Simulation summary

[HSE06 hybrid DFT] La4Sn2O(100) surface (I4/mmm), d_slab = 9.6 Å: calculated energy gap = 0.00 eV
[DFT-LDA] Ni2CuAl3 (P2_1/m), neutral copper on the nickel site (site 1 of 2), supercell size: 24 atoms: DOS within ~0.4 eV of EF = 0.274 states/eV per atom
[r2SCAN meta-GGA] Ti3Co2Zn (P4/mmm): volume = 13.6 Å^3/atom
[r2SCAN meta-GGA] MnPdO4 (P2_1/c), neutral manganese on the palladium site, supercell size: 36 atoms: net spin magnetization integrated over the cell = 3 μ_B, maximum local spin moment = 2.575 μ_B
[HSE06 hybrid DFT] Ta2Nb7(010) surface (C2/m), d_slab = 7.0 Å: calculated energy gap = 0.00 eV
[HSE06 hybrid DFT] Ba2Zn4In3Sn (C222), Co substituting for Zn (site 2 of 3), 1 in 12 (remark: doubtful): energy of substitution = 0.43 eV
[HSE06 hybrid DFT] rock-salt SrO (Fm-3m), lead at the strontium position, substituted fraction x = 1/16: calculated largest spacing between adjacent energy levels near the Fermi level = 3.708 eV, calculated HOMO-LUMO gap = 3.708 eV [experiment: undoped SrO (Fm-3m): band gap 5.8 eV]
[r2SCAN meta-GGA] Pb5SnSe5S (Pm): enthalpy of formation = -0.63 eV per atom
[HSE06 hybrid DFT] Lu2Te3 (R-3), scandium at the lutetium position (site 2 of 3), substituted fraction x = 1/12: calculated largest spacing between adjacent energy levels near the Fermi level = 1.568 eV, calculated HOMO-LUMO gap = 1.568 eV
[r2SCAN+D3(BJ)] Sc5ZrAu4 (P4/mmm), (101) surface, 9.8 Å film: calculated energy gap = 0.00 eV
[r2SCAN meta-GGA] Hf3TaSb4 (R3): Debye characteristic temperature from elastic data = 276.1 K
[r2SCAN meta-GGA] Pd2Au8Ag (C2/m), (110) surface, 7.8 Å film: workfunction = 5.02 eV
[HSE06 hybrid DFT] GaCl3, 2D sheet: mean nearest-neighbor separation = 2.373 Å, out-of-plane distance between the outermost atoms = 2.707 Å, unit cell dimension a = 6.091 Å, average distance from Ga to its 6 nearest neighbors = 2.373 Å
[BEEF-vdW] ZrIrRhIn (I-4m2), neutral rhodium vacancy, 32-atom supercell, elemental reference states (remark: doubtful: it includes the strain energy of another functional's geometry): E_f = 1.68 eV
[DFT (PBEsol)] Sc3Au2Cu(110) surface (P4/mmm), d_slab = 11.7 Å: workfunction = 3.71 eV
[DFT-LDA] MnAl6 (Cmcm), silicon at the aluminum position (site 1 of 3), substituted fraction x = 1/36: DOS within ~0.4 eV of EF = 0.317 states/eV per atom
[HSE06 hybrid DFT] Ba2N2F (C2/c): DOS within ~0.4 eV of EF = 0.157 states/eV per atom
[r2SCAN meta-GGA] W6Mo(101) surface (I4/mmm), d_slab = 9.4 Å: mean nearest-neighbor separation = 2.627 Å, geometric slab thickness excluding atomic radii = 8.523 Å, shortest interatomic distance = 2.557 Å
[r2SCAN meta-GGA] Ti3MnPd4(110) surface (P4/mmm), d_slab = 8.7 Å: DOS within ~0.2 eV of EF = 0.835 states/eV per atom
[HSE06 hybrid DFT] Mg2ScBiO6 (R3): calculated HOMO-LUMO gap = 3.555 eV
[GFN1-xTB (tight binding)] SnGe5Si8 (R3m), neutral germanium vacancy (site 3 of 5), supercell size: 42 atoms (remark: doubtful: a label or description may not fit the structure that was computed): DOS within ~0.4 eV of EF = 0.270 states/eV per atom
[PET-OMat-S (machine-learned potential)] Pb4CdSeSTe3 (Cm): transverse elastic wave velocity in the polycrystal = 1.378 km/s, Debye characteristic temperature from elastic data = 145.7 K
[DD-r2SCANH] In4GaAl3N8 (Pm): calculated largest spacing between adjacent energy levels near the Fermi level = 2.480 eV, calculated HOMO-LUMO gap = 2.480 eV
[sX-LDA] Al5P2Sb3(100) surface (Imm2), d_slab = 6.2 Å: calculated minimum direct energy gap = 0.739 eV
[r2SCAN+rVV10] Rb2Cu2TiS4 (P4_2/mcm), cadmium at the copper position, substituted fraction x = 1/8: energy of substitution = 1.24 eV
[mBEEF] Ag8In(001) surface (I4/mmm), d_slab = 8.3 Å (remark: doubtful: it includes the strain energy of another functional's geometry): γ_surf = 0.77 J/m^2
[r2SCAN meta-GGA] WIrRh (P2_1/m): enthalpy of formation = -0.27 eV per atom
[r2SCAN+D3(BJ)] AuAg5Zn6 (Cmmm) (remark: doubtful: it includes the strain energy of another functional's geometry): enthalpy of formation = -0.07 eV per atom
[rMS-RPBEl] TiPdZn2(110) surface (F-43m), d_slab = 6.5 Å: calculated energy gap = 0.00 eV
[r2SCAN meta-GGA] SrGeF (R-3m): electron band mass = 0.09 m_0
[DFT-LDA] Ga4PAs2Sb (Pm), neutral antimony on the arsenic site (site 1 of 2), supercell size: 32 atoms (remark: doubtful: the k-points may have missed a band edge, or a crossing of bands): calculated HOMO-LUMO gap = 0.038 eV
[r2SCAN meta-GGA] MnCo4Pd (P2/m), platinum at the palladium position, substituted fraction x = 1/6: energy of substitution = -0.51 eV